First-principles data

## amorphous In-Ga-O with In:Ga = 3:1, O atom (bonded to 4 In at 2.09 to 2.24 Å), defect-free, quenched sample 4
r2SCAN results
remark: such values missed their lab check; a learned potential made the glass
quadrupole coupling C_Q of ¹⁷O: 1.78 MHz
field-gradient asymmetry η: 0.85